Compound, Space group, Case, Theory, Remark, Result
Nb₃Au₂, #139, +0.5% (001) biaxial strain, PBEsol, -, N(E) within ~0.2 eV of E_F 0.672 states/eV per atom; energy difference ΔE with respect to the unstrained lattice 0.727 meV atom⁻¹; mean in-plane stress (negative in compression) 1.466 GPa
Fe₃In, #225, -, PBEsol, -, N(E) within ~0.2 eV of E_F 1.089 states/eV per atom; average v_F 2.525 10⁵ m/s; DOS spin polarization near E_F -56.57 %; C11 142.5 GPa; C12 153.9 GPa; C44 79.21 GPa
BaCaSnBiO₆, #216, under 3 GPa pressure, HSE06, -, N(E) within ~0.2 eV of E_F 0.093 states/eV per atom
CaPt₂GaSi, #129, -, WC, -, N(E) within ~0.2 eV of E_F 0.554 states/eV per atom
TaW₃, #71, -, WC, -, N(E) within ~0.2 eV of E_F 0.370 states/eV per atom; average v_F 7.864 10⁵ m/s
TiCoNi₂Al₄, #123, -, MS-B86bl, -, N(E) within ~0.2 eV of E_F 0.517 states/eV per atom
MnAu₂Ag₆, #2, under uniaxial strain of -2% in the [100] direction, HISS, -, N(E) within ~0.2 eV of E_F 0.237 states/eV per atom; DOS spin polarization near E_F -5.39 %; highest spin moment of any atom 4.614 Bohr magnetons
Sm₂ZnSi, #123, -, PBEsol, doubtful, N(E) within ~0.2 eV of E_F 4.160 states/eV per atom
Ta₂NbGa₂, #127, -, PBEsol, -, N(E) within ~0.2 eV of E_F 0.340 states/eV per atom; Hill-averaged shear modulus G_H 114.4 GPa; isotropic Young's modulus in the Voigt–Reuss–Hill (VRH) scheme 287.0 GPa; C11 331.8 GPa; C12 126.9 GPa; C13 135.2 GPa
Ag₆CdGa, #123, fixed Ag₆ZnGa cell, PBEsol, -, N(E) within ~0.2 eV of E_F 0.302 states/eV per atom
Ta₃W₃Mo₂, #71, -, PBEsol, -, N(E) within ~0.2 eV of E_F 0.466 states/eV per atom; Hill-averaged shear modulus G_H 115.8 GPa; isotropic Young's modulus in the Voigt–Reuss–Hill (VRH) scheme 303.7 GPa; polycrystalline Poisson's ratio ν (Hill average) 0.311; v_L (polycrystal) 5.068 km/s; transverse acoustic velocity v_T in polycrystalline form 2.652 km/s
Mo5Ag2, C2/m, on the lattice of Mo5Cu2, PBEsol, -, N(E) within ~0.2 eV of E_F 0.757 states/eV per atom